Calculated properties

Q: What does DFT-HSE06 give for C_Si near the SiO2/4H-SiC polar-face interfaces (model 3) (1.6 Å into the 4H-SiC from interface 2, the C face, (000-1), of 4H-SiC against SiO2, at a site bonded to 4 C) (remark: one site in one model; shallow levels aren't counted)?
A: The stable charge state q at EF = EV (4H-SiC) is 2 e and the stable charge state at the CBM of 4H-SiC is 0.00 e.